Computed values

[r2SCAN] CaTiO2 in P-6m2, no. 187: net magnetic moment μ = 0.00 μ_B/atom
[r2SCAN+rVV10] SnSbTe in P-3m1, no. 164: net magnetic moment μ = 0.00 μ_B/atom
[r2SCAN] CaB3O5F in P2_1, no. 4: net magnetic moment μ = 0.00 μ_B/atom
[r2SCAN] Cs2Y2W3O13 in P6_3/mmc, no. 194: net magnetic moment μ = 0.00 μ_B/atom
[r2SCAN] PbMoO4 in Cmcm, no. 63: net magnetic moment μ = 0.00 μ_B/atom
[r2SCAN] NaPaPt4 in F-43m, no. 216: net magnetic moment μ = 0.00 μ_B/atom
[PBEsol] Ti3O4F2 in P4/mmm: net magnetic moment μ = 0.00 μ_B/atom
[r2SCAN] ScTi3Be2Si4 in Cm, no. 8: net magnetic moment μ = 0.00 μ_B/atom
[r2SCAN+rVV10] Cs2AgPdI5 in Amm2, no. 38: net magnetic moment μ = 0.00 μ_B/atom
[r2SCAN] K2LiGaF6 in P4/mmm: net magnetic moment μ = 0.00 μ_B/atom
[vdW-DF-cx] NiAs-type PtBi: net magnetic moment μ = 0.00 μ_B/atom
[PBEsol] Co2Rh2CuB2 in Cmmm: net magnetic moment μ = 0.00 μ_B/atom
[r2SCAN] BaGa6 in Cmmm, no. 65: net magnetic moment μ = 0.00 μ_B/atom
[r2SCAN+rVV10] BiSeI in P2/m, no. 10: net magnetic moment μ = 0.00 μ_B/atom
[HSE06] Li2BeSbH in R3m: net magnetic moment μ = 0.00 μ_B/atom
[r2SCAN+rVV10] ordered TlI0.5Br0.5 in P4/mmm, no. 123: net magnetic moment μ = 0.00 μ_B/atom
[r2SCAN+rVV10] CsS2O3 in C2, no. 5: net magnetic moment μ = 0.00 μ_B/atom
[r2SCAN] Sr2MgGe2 in P4/mbm: net magnetic moment μ = 0.09 μ_B/atom
[HSE06] Ba3SnO in Imma: net magnetic moment μ = 0.00 μ_B/atom
[r2SCAN] TlYTe2 in R-3m, no. 166: net magnetic moment μ = 0.00 μ_B/atom
[r2SCAN+rVV10] RbB2F7 in P-1: net magnetic moment μ = 0.00 μ_B/atom
[r2SCAN] vacancy-ordered double perovskite Cs2PdBr6 in Fm-3m, no. 225: net magnetic moment μ = 0.00 μ_B/atom
[HSE06+D3] HfSeS2 in P-1: net magnetic moment μ = 0.00 μ_B/atom
[r2SCAN+rVV10] TlF in P-42_1m, no. 113: net magnetic moment μ = 0.00 μ_B/atom
[r2SCAN] Rb3NaPb4O6 in R3, no. 146: net magnetic moment μ = 0.00 μ_B/atom
[r2SCAN] ordered Zr0.25Ti0.75H in Cmmm, no. 65 (remark: the magnetic order is undecided): net magnetic moment μ = 0.01 μ_B/atom
[r2SCAN] LaB2C2 in I4/mcm: net magnetic moment μ = 0.00 μ_B/atom
[r2SCAN] AcCuCdSe3 in Cmcm: net magnetic moment μ = 0.00 μ_B/atom
[PBE] L21 Pd2ZrIn: net magnetic moment μ = 0.00 μ_B/atom
[r2SCAN+rVV10] ZnTe in P6422: net magnetic moment μ = 0.00 μ_B/atom
[r2SCAN+U] Li2CoF4 in I4/mmm, no. 139: net magnetic moment μ = 0.00 μ_B/atom
[r2SCAN] CsWO3(OH) in P2_1, no. 4: net magnetic moment μ = 0.00 μ_B/atom